Simulation summary

Q: What does r²SCAN+rVV10 give for HfCl$_{4}$ on fluorinated monoclinic HfO$_{2}$(-111) with 18.3 F/nm² (non-dissociative adsorption, θ = 0.76 nm⁻²) (remark: partly dissociated, with a bond stretched by over 18%; the surface is metastable, as it has a lower form; a bond of the surface opens)?
A: The deformation energy of the surface is 2.36 eV, the deformation energy of the adsorbate is 1.83 eV, the interaction energy of the deformed adsorbate and surface is -5.23 eV, the nonlocal dispersion term of the adsorption energy is -0.54 eV, the zero-point energy change on adsorption is 0.03 eV and the highest harmonic wavenumber of the adsorbate is 398 cm-1.

Q: What does r²SCAN+rVV10 give for AlMe3 adsorbed on Si(111) with one F on each top Si atom (non-dissociative adsorption, θ = 0.87 nm⁻²) (remark: an idealized termination)?
A: The deformation energy of the surface is 0.01 eV, the deformation energy of the adsorbate is 0.02 eV, the interaction energy of the deformed adsorbate and surface is -0.41 eV and the nonlocal dispersion term of the adsorption energy is -0.24 eV.

Task: estimate the r²SCAN+rVV10 result for HCl precursor or reactant on an unpassivated β-Ga$_{2}$O$_{3}$(010) surface (non-dissociative adsorption, θ = 0.73 nm⁻²) (remark: the surface is metastable, as it has a lower form; at best metastable, as a reacted form is lower in r2SCAN+rVV10).
Answer: deformation energy of the surface 0.06 eV, deformation energy of the adsorbate 0.00 eV, interaction energy of the deformed adsorbate and surface -0.45 eV, nonlocal dispersion term of the adsorption energy -0.14 eV, zero-point energy change on adsorption 0.05 eV and highest harmonic wavenumber of the adsorbate 2915 cm-1

Q: What does r²SCAN+rVV10 give for SiCl$_{4}$ on the fluorinated (111) surface of bixbyite Y$_{2}$O$_{3}$ carrying 9.3 F atoms per nm² (non-dissociative adsorption, θ = 0.52 nm⁻²) (remark: partly dissociated, with a bond stretched by over 18%; one of several forms of this termination)?
A: The deformation energy of the surface is 1.71 eV, the deformation energy of the adsorbate is 3.81 eV, the interaction energy of the deformed adsorbate and surface is -7.41 eV, the nonlocal dispersion term of the adsorption energy is -0.46 eV, the zero-point energy change on adsorption is 0.02 eV and the highest harmonic wavenumber of the adsorbate is 918 cm-1.

Q: What does r²SCAN+rVV10 give for Cr(CO)$_{6}$ on Ir(111) with one fcc-hollow O per four surface Ir atoms in a (2×2) arrangement (non-dissociative adsorption, θ = 0.98 nm⁻²) (remark: at best metastable, as a reacted form is lower in r2SCAN+rVV10)?
A: The deformation energy of the surface is 0.01 eV, the deformation energy of the adsorbate is 0.03 eV, the interaction energy of the deformed adsorbate and surface is -0.81 eV and the nonlocal dispersion term of the adsorption energy is -0.59 eV.

Q: What does r²SCAN+rVV10 give for Sn(NMe2)4 adsorbed on a free monolayer of MoS2 (non-dissociative adsorption, θ = 0.72 nm⁻²)?
A: The deformation energy of the surface is 0.00 eV, the deformation energy of the adsorbate is 0.14 eV, the interaction energy of the deformed adsorbate and surface is -0.88 eV and the nonlocal dispersion term of the adsorption energy is -0.66 eV.

Task: estimate the r²SCAN+rVV10 result for H2O adsorbed on bare zinc-blende ZnS(110) (non-dissociative adsorption, θ = 0.82 nm⁻²).
Answer: deformation energy of the surface 0.20 eV, deformation energy of the adsorbate 0.01 eV, interaction energy of the deformed adsorbate and surface -1.19 eV, nonlocal dispersion term of the adsorption energy -0.11 eV, zero-point energy change on adsorption 0.10 eV and highest harmonic wavenumber of the adsorbate 3622 cm-1

Task: estimate the r²SCAN+rVV10 result for 2,2,6,6-tetramethyl-3,5-heptanedione (enol) adsorbed on β-Si3N4(0001) with 6.0 F and 6.0 NH per nm² (coverage 0.67 per nm², intact).
Answer: deformation energy of the surface 0.02 eV, deformation energy of the adsorbate 0.02 eV, interaction energy of the deformed adsorbate and surface -0.81 eV and nonlocal dispersion term of the adsorption energy -0.52 eV

Task: estimate the r²SCAN+rVV10 result for hexafluoroacetylacetone (enol) adsorbed on hydroxylated wurtzite ZnO(10-10), with 3.0 terminal OH, 3.0 bridging OH and 3.0 H2O per nm² (coverage 0.75 per nm², intact) (remark: at best metastable, as a reacted form is lower in r2SCAN+rVV10).
Answer: deformation energy of the surface 0.07 eV, deformation energy of the adsorbate 0.04 eV, interaction energy of the deformed adsorbate and surface -0.88 eV and nonlocal dispersion term of the adsorption energy -0.46 eV

Task: estimate the r²SCAN+rVV10 result for HfCp(NMe2)3 adsorbed on a free monolayer of h-BN (non-dissociative adsorption, θ = 0.74 nm⁻²).
Answer: deformation energy of the surface 0.01 eV, deformation energy of the adsorbate 0.09 eV, interaction energy of the deformed adsorbate and surface -0.75 eV and nonlocal dispersion term of the adsorption energy -0.54 eV

Q: What does r²SCAN+rVV10 give for hexafluorobutadiene adsorbed on bare TiN(100) (non-dissociative adsorption, θ = 0.86 nm⁻²) (remark: partly dissociated, with a bond stretched by over 18%; at best metastable, as a reacted form is lower in r2SCAN+rVV10)?
A: The deformation energy of the surface is 0.81 eV, the deformation energy of the adsorbate is 5.37 eV, the interaction energy of the deformed adsorbate and surface is -8.74 eV and the nonlocal dispersion term of the adsorption energy is -0.52 eV.

Q: What does r²SCAN+rVV10 give for O3 adsorbed on fluorinated monoclinic ZrO2(-111), with 18.0 F per nm² (coverage 0.75 per nm², intact) (remark: the surface is metastable, as it has a lower form)?
A: The deformation energy of the surface is 0.14 eV, the deformation energy of the adsorbate is 0.01 eV, the interaction energy of the deformed adsorbate and surface is -0.67 eV, the nonlocal dispersion term of the adsorption energy is -0.22 eV, the zero-point energy change on adsorption is 0.05 eV and the highest harmonic wavenumber of the adsorbate is 1264 cm-1.

Task: estimate the r²SCAN+rVV10 result for SiH$_{4}$ on the α-Al$_{2}$O$_{3}$(1-102) facet, hydroxylated with 4.1 terminal and 4.1 bridging OH per nm² (non-dissociative adsorption, θ = 0.82 nm⁻²).
Answer: deformation energy of the surface 0.12 eV, deformation energy of the adsorbate 0.02 eV, interaction energy of the deformed adsorbate and surface -0.68 eV, nonlocal dispersion term of the adsorption energy -0.21 eV, zero-point energy change on adsorption 0.09 eV and highest harmonic wavenumber of the adsorbate 2269 cm-1

Q: What does r²SCAN+rVV10 give for RuO4 adsorbed on bare amorphous InGaZnO4 (coverage 0.86 per nm², intact) (remark: one small patch, and a learned potential made the glass)?
A: The deformation energy of the surface is 0.85 eV, the deformation energy of the adsorbate is 2.02 eV, the interaction energy of the deformed adsorbate and surface is -4.17 eV, the nonlocal dispersion term of the adsorption energy is -0.45 eV, the zero-point energy change on adsorption is 0.04 eV and the highest harmonic wavenumber of the adsorbate is 970 cm-1.

Task: estimate the r²SCAN+rVV10 result for O atom adsorbed on the clean Re(0001) surface (at an adsorbate coverage of 0.95 per square nanometre).
Answer: deformation energy of the surface 0.18 eV, interaction energy of the deformed adsorbate and surface -6.92 eV, nonlocal dispersion term of the adsorption energy -0.13 eV, zero-point energy change on adsorption 0.08 eV and highest harmonic wavenumber of the adsorbate 536 cm-1

Task: estimate the r²SCAN+rVV10 result for SO$_{2}$ on Ru(0001) precovered with 0.25 ML O in hcp sites, (2×2) cell (non-dissociative adsorption, θ = 0.99 nm⁻²).
Answer: deformation energy of the surface 0.25 eV, deformation energy of the adsorbate 0.30 eV, interaction energy of the deformed adsorbate and surface -2.64 eV, nonlocal dispersion term of the adsorption energy -0.35 eV, zero-point energy change on adsorption 0.06 eV and highest harmonic wavenumber of the adsorbate 1242 cm-1

Task: estimate the r²SCAN+rVV10 result for WCl6 adsorbed on Si0.5Ge0.5(100)-(2×1), with one H on each dimer atom (coverage 0.82 per nm², intact) (remark: the gap nearly closes, so it's sensitive to the cell and method; one random arrangement of the alloy).
Answer: deformation energy of the surface 0.01 eV, deformation energy of the adsorbate 0.01 eV, interaction energy of the deformed adsorbate and surface -0.66 eV and nonlocal dispersion term of the adsorption energy -0.42 eV

Q: What does r²SCAN+rVV10 give for RuCp2 adsorbed on fluorinated anatase TiO2(101), with 5.2 terminal F and 5.2 bridging F per nm² (non-dissociative adsorption, θ = 0.86 nm⁻²) (remark: the gap nearly closes, so it's sensitive to the cell and method)?
A: The deformation energy of the surface is 0.18 eV, the deformation energy of the adsorbate is 0.01 eV, the interaction energy of the deformed adsorbate and surface is -1.11 eV and the nonlocal dispersion term of the adsorption energy is -0.41 eV.

Q: What does r²SCAN+rVV10 give for OH adsorbed on the clean Cu(100) surface (non-dissociative adsorption, θ = 0.99 nm⁻²)?
A: The deformation energy of the surface is 0.10 eV, the deformation energy of the adsorbate is 0.01 eV, the interaction energy of the deformed adsorbate and surface is -3.55 eV, the nonlocal dispersion term of the adsorption energy is -0.13 eV, the zero-point energy change on adsorption is 0.12 eV and the highest harmonic wavenumber of the adsorbate is 3722 cm-1.

Task: estimate the r²SCAN+rVV10 result for TiCl$_{4}$ adsorbed on NH$_{2}$/NH$_{3}$-terminated GaN(0001), 3 NH$_{2}$ and 1 NH$_{3}$ per 4 top Ga atoms (non-dissociative adsorption, θ = 0.95 nm⁻²) (remark: the slab has an unscreened polarization field).
Answer: deformation energy of the surface 0.00 eV, deformation energy of the adsorbate 0.01 eV, interaction energy of the deformed adsorbate and surface -0.47 eV, nonlocal dispersion term of the adsorption energy -0.31 eV, zero-point energy change on adsorption 0.01 eV and highest harmonic wavenumber of the adsorbate 497 cm-1

Q: What does r²SCAN+rVV10 give for adsorbed SiCl$_{2}$ on clean NiAl(110) (non-dissociative adsorption, θ = 1.08 nm⁻²)?
A: The deformation energy of the surface is 0.20 eV, the deformation energy of the adsorbate is 0.00 eV, the interaction energy of the deformed adsorbate and surface is -2.92 eV, the nonlocal dispersion term of the adsorption energy is -0.32 eV, the zero-point energy change on adsorption is 0.04 eV and the highest harmonic wavenumber of the adsorbate is 524 cm-1.

Task: estimate the r²SCAN+rVV10 result for TiBr$_{4}$ on hydroxylated α-quartz SiO$_{2}$(0001) with 9.7 geminal (Q2) silanols per nm² (non-dissociative adsorption, θ = 0.70 nm⁻²).
Answer: deformation energy of the surface 0.22 eV, deformation energy of the adsorbate 0.42 eV, interaction energy of the deformed adsorbate and surface -1.31 eV, nonlocal dispersion term of the adsorption energy -0.43 eV, zero-point energy change on adsorption 0.01 eV and highest harmonic wavenumber of the adsorbate 370 cm-1

Task: estimate the r²SCAN+rVV10 result for XeF2 adsorbed on Ge(100)-(2×1), with one Cl on each dimer atom (coverage 0.78 per nm², intact) (remark: at best metastable, as a reacted form is lower in r2SCAN+rVV10).
Answer: deformation energy of the surface 0.12 eV, deformation energy of the adsorbate 0.03 eV, interaction energy of the deformed adsorbate and surface -0.64 eV, nonlocal dispersion term of the adsorption energy -0.24 eV, zero-point energy change on adsorption 0.02 eV and highest harmonic wavenumber of the adsorbate 547 cm-1

Task: estimate the r²SCAN+rVV10 result for AlMe2Cl adsorbed on a free monolayer of WS2 (coverage 0.72 per nm², intact).
Answer: deformation energy of the surface 0.01 eV, deformation energy of the adsorbate 0.13 eV, interaction energy of the deformed adsorbate and surface -0.69 eV and nonlocal dispersion term of the adsorption energy -0.35 eV

Q: What does r²SCAN+rVV10 give for WF$_{6}$ adsorbed on the clean W(110) surface (non-dissociative adsorption, θ = 0.88 nm⁻²) (remark: at best metastable, as a reacted form is lower in r2SCAN+rVV10)?
A: The deformation energy of the surface is 0.28 eV, the deformation energy of the adsorbate is 3.30 eV, the interaction energy of the deformed adsorbate and surface is -5.77 eV and the nonlocal dispersion term of the adsorption energy is -0.52 eV.

Task: estimate the r²SCAN+rVV10 result for SiH3(NMe2) adsorbed on bare bixbyite In2O3(111) (coverage 0.56 per nm², intact) (remark: partly dissociated, with a bond stretched by over 18%; at best metastable, as a reacted form is lower in r2SCAN+rVV10).
Answer: deformation energy of the surface 0.78 eV, deformation energy of the adsorbate 2.80 eV, interaction energy of the deformed adsorbate and surface -5.16 eV and nonlocal dispersion term of the adsorption energy -0.49 eV

Q: What does r²SCAN+rVV10 give for NH3 adsorbed on Mo(110), with half a layer of O in threefold hollows (2×1) (coverage 0.89 per nm², intact)?
A: The deformation energy of the surface is 0.21 eV, the deformation energy of the adsorbate is 0.01 eV, the interaction energy of the deformed adsorbate and surface is -1.41 eV, the nonlocal dispersion term of the adsorption energy is -0.19 eV, the zero-point energy change on adsorption is 0.12 eV and the highest harmonic wavenumber of the adsorbate is 3541 cm-1.

Q: What does r²SCAN+rVV10 give for F atom adsorbed on the clean Ni(111) surface (at an adsorbate coverage of 1.20 per square nanometre)?
A: The deformation energy of the surface is 0.10 eV, the interaction energy of the deformed adsorbate and surface is -4.40 eV, the nonlocal dispersion term of the adsorption energy is -0.09 eV, the zero-point energy change on adsorption is 0.05 eV and the highest harmonic wavenumber of the adsorbate is 403 cm-1.

Task: estimate the r²SCAN+rVV10 result for AlMe2Cl adsorbed on 4H-SiC(000-1), with one H on each top C atom (coverage 1.02 per nm², intact).
Answer: deformation energy of the surface 0.01 eV, deformation energy of the adsorbate 0.01 eV, interaction energy of the deformed adsorbate and surface -0.45 eV and nonlocal dispersion term of the adsorption energy -0.31 eV

Task: estimate the r²SCAN+rVV10 result for MeCHO adsorbed on bare Cu2O(111) (non-dissociative adsorption, θ = 0.81 nm⁻²) (remark: distant slab atoms move, so it may depend on the cell's size; the surface is metastable, as it has a lower form).
Answer: deformation energy of the surface 0.34 eV, deformation energy of the adsorbate 0.06 eV, interaction energy of the deformed adsorbate and surface -1.59 eV and nonlocal dispersion term of the adsorption energy -0.18 eV

Q: What does r²SCAN+rVV10 give for HF on dimer-reconstructed diamond(100) (2×1) with a single H on each dimer atom (non-dissociative adsorption, θ = 0.99 nm⁻²)?
A: The deformation energy of the surface is 0.01 eV, the deformation energy of the adsorbate is 0.01 eV, the interaction energy of the deformed adsorbate and surface is -0.16 eV, the nonlocal dispersion term of the adsorption energy is -0.06 eV, the zero-point energy change on adsorption is 0.02 eV and the highest harmonic wavenumber of the adsorbate is 3968 cm-1.

Task: estimate the r²SCAN+rVV10 result for AlCl3 on clean AlN(10-10) (molecular adsorption, coverage 1.08 nm⁻²) (remark: at best metastable, as a reacted form is lower in r2SCAN+rVV10).
Answer: deformation energy of the surface 1.72 eV, deformation energy of the adsorbate 2.87 eV, interaction energy of the deformed adsorbate and surface -8.87 eV, nonlocal dispersion term of the adsorption energy -0.46 eV, zero-point energy change on adsorption 0.03 eV and highest harmonic wavenumber of the adsorbate 565 cm-1